First-principles data

According to LDA, a sheet of Bi2Ge2Se5 (+1% in-plane biaxial strain) has an electron effective mass m* of 0.11 m_0.
At the PBEsol level, KLaO6SnZr (#82) (-2% equibiaxial strain in (110)) (remark: doubtful) shows an electron effective mass m* of 0.79 m_0.
At the MS0 level, GaNbO6Pb2 (#225) shows an electron effective mass m* of 0.27 m_0.
According to PBEsol, Na3Ba3As2Bi (P-62m) (at 1.5 GPa) has an electron effective mass m* of 0.22 m_0.